- tungsten iridium oxide (WIrO$_6$) in P4/mmm, tetragonal, -2.4% uniaxial deformation along [001]: r2SCAN mean transverse strain 0.213 %
- lanthanum platinum gallium arsenide (La$_2$Pt$_2$GaAs) in Imm2, orthorhombic: PBEsol calculated band gap 0.00 eV